First-principles data

Formula, Space group, Case, Method, Remark, Result
HZO, "Cmmm, no. 65", Ta atom occupying a Zr lattice site (TaZr), DFT-r2SCAN, -, "distance from the Ta atom to its nearest neighbour, O (charge 0) 2.03 Å; displacement of the Ta atom from the lattice site (charge 0) 0.00 Å"
hexagonal lanthana, -, Ta atom occupying a La lattice site (TaLa), DFT-r2SCAN, this charge state isn't settled, "distance from the Ta atom to its nearest neighbour, O (charge -2) 1.95 Å; displacement of the Ta atom from the lattice site (charge -2) 0.46 Å"
indium gallium zinc oxide, "R3m, no. 160", Ta at an interstitial site (Ta_{i}), DD-RSH-CAM, this charge state isn't settled, "distance from the Ta atom to its nearest neighbour, O (charge +3) 1.89 Å"